InTe₂ in P3̄m1, no. 164, (101̄0) biaxial strain, ε_∥ = +1%, ε_⊥ = 0 by EV93 => DOS near E_F (about ±0.2 eV) 0.625 states/eV per atom, average Fermi velocity 6.635 10⁵ m/s
ordered HgMnS₀.₅Te₁.₅ in Pmmm, no. 47 by HSE => DOS near E_F (about ±0.2 eV) 0.177 states/eV per atom, spin polarization ratio near the Fermi energy 15.81 %, largest local magnetic moment (spin contribution) 4.583 μ_B
Au₆In₂Sn in C2/m, no. 12 by WC (remark: doubtful: it relaxed to a cell whose proportions differ from the given one's by over 8%) => DOS near E_F (about ±0.2 eV) 0.328 states/eV per atom
P₄SeY₅ in R3̄m, no. 166, at the lattice parameters of Sc₅SeP₄ by GAM => DOS near E_F (about ±0.2 eV) 0.164 states/eV per atom
AgGa₃PdRhY₃ in P6̄, no. 174, -1.5% [112̄0] uniaxial strain by r²SCAN => DOS near E_F (about ±0.2 eV) 0.773 states/eV per atom, strain energy per atom 0.805 meV/atom, uniaxial stress (tension positive) -1.074 GPa
Se₅TeTi₂Zr in P3m1, no. 156, (0001) biaxial strain, ε_∥ = +3%, ε_⊥ = 0 by DFT-LDA (remark: doubtful: the average over energy may be far from the value at the Fermi level itself, and can even change the other way) => DOS near E_F (about ±0.2 eV) 0.289 states/eV per atom
chromium monoboride in P6₃/mmc, no. 194 by r²SCAN => DOS near E_F (about ±0.2 eV) 0.686 states/eV per atom, average Fermi velocity 2.849 10⁵ m/s
CoCu₅Pd₃ in Imm2, no. 44 by DFT-LDA => DOS near E_F (about ±0.2 eV) 0.963 states/eV per atom, spin polarization ratio near the Fermi energy -66.42 %, largest local magnetic moment (spin contribution) 1.720 μ_B
C₅NbSi₃Ta in P3m1, no. 156, +1% [11̄00] uniaxial strain by r²SCAN => DOS near E_F (about ±0.2 eV) 0.303 states/eV per atom, strain energy per atom 1.313 meV/atom, uniaxial stress (tension positive) 3.668 GPa
germanium carbide in P3m1, no. 156 by rev-vdW-DF2 => DOS near E_F (about ±0.2 eV) 0.194 states/eV per atom
IrSn₂ in Fm3̄m, no. 225, ε_biax = -1.5% in the (110) plane by GGA-PBEsol => DOS near E_F (about ±0.2 eV) 0.418 states/eV per atom, average Fermi velocity 7.546 10⁵ m/s, strain energy per atom 4.729 meV/atom, ⟨σ_∥⟩ (tension positive) -2.496 GPa
ordered Ba₀.₅Ca₀.₅Ta₀.₅Nb₀.₅O₃ in F4̄3m, no. 216 by r²SCAN => DOS near E_F (about ±0.2 eV) 0.264 states/eV per atom
Ge₄Nb₄TaTi in P4/m, no. 83, ε_biax = +1.5% in the (110) plane by GGA-PBEsol => DOS near E_F (about ±0.2 eV) 0.563 states/eV per atom, strain energy per atom 7.417 meV/atom, ⟨σ_∥⟩ (tension positive) 4.915 GPa
Au₃CuRe in C2/c, no. 15, ε_biax = -2% in the (100) plane by N12 => DOS near E_F (about ±0.2 eV) 0.938 states/eV per atom, spin polarization ratio near the Fermi energy -7.20 %, largest local magnetic moment (spin contribution) 0.592 μ_B
ordered Ta₀.₅Nb₀.₅S₂ in R3m, no. 160 by HISS+SOC => DOS near E_F (about ±0.2 eV) 0.447 states/eV per atom
Al₄Ba in I4/mmm, no. 139, ε_biax = -0.75% in the (001) plane by DFT-LDA => DOS near E_F (about ±0.2 eV) 0.284 states/eV per atom
AuHf₅Pt₄ in P4/mmm, no. 123, at the lattice parameters of Ti₅Pt₄Au by DFT-LDA => DOS near E_F (about ±0.2 eV) 0.685 states/eV per atom
Al₃FeRh₂ in P4/mmm, no. 123, +3.6% shear, axes [100] and [001] by GGA-PBEsol => DOS near E_F (about ±0.2 eV) 0.555 states/eV per atom, strain energy per atom 6.543 meV/atom, shearing stress (τ) 4.662 GPa
Fe₂Pt in C2/m, no. 12, at p = 6 GPa by GGA-PBEsol => DOS near E_F (about ±0.2 eV) 0.872 states/eV per atom, spin polarization ratio near the Fermi energy -30.72 %, largest local magnetic moment (spin contribution) 2.770 μ_B
Mg2Ni3Si in R-3m by TM => DOS near E_F (about ±0.2 eV) 0.395 states/eV per atom
In₄IrSc₅ in P4/mmm, no. 123, ε_biax = +0.5% in the (001) plane by LDA (VWN) => DOS near E_F (about ±0.2 eV) 0.833 states/eV per atom
Ni3AgCu2Al2 in R3m, on the lattice of Ni3AgCu2Sn2 by r2SCAN+rVV10 => DOS near E_F (about ±0.2 eV) 0.597 states/eV per atom
V2Mn3Al in P4/mmm by r2SCAN+SOC (remark: doubtful) => DOS near E_F (about ±0.2 eV) 0.425 states/eV per atom, largest local magnetic moment (spin contribution) 3.200 μ_B, maximum absolute local orbital moment 0.022 μ_B
Al₂GeSnSr₃ in Imm2, no. 44 by BEEF-vdW => DOS near E_F (about ±0.2 eV) 0.291 states/eV per atom